At the HISS level, a near-interfacial As vacancy in the Al2O3/GaAs(001) heterostructure (Ga-terminated substrate) (site 1.7 Å inside GaAs from interface 1, where the upper (001) face of GaAs, terminated by cations, meets Al2O3, with 4 Ga nearest neighbours) (remark: one site in one model; shallow levels aren't counted; the defect moves or rebonds away from this site; includes a wider rearrangement of the stack; a lower state of another sort isn't counted) shows a stable charge with the Fermi level at the VBM of GaAs of 1 e and a stable charge with the Fermi level at the CBM of GaAs of -3 e.